Calculated properties

At the hybrid DFT (HSE06) level, Be2Si2P3As (C2) shows a calculated largest gap near E<sub>F</sub> of 1.649 eV and a calculated E<sub>LUMO</sub> − E<sub>HOMO</sub> of 1.649 eV.
At the vdW-DF level, Mg<sub>5</sub>In (Amm2, orthorhombic) (remark: doubtful: it includes the strain energy of another functional's geometry) shows a formation energy per atom of 0.0 eV/atom.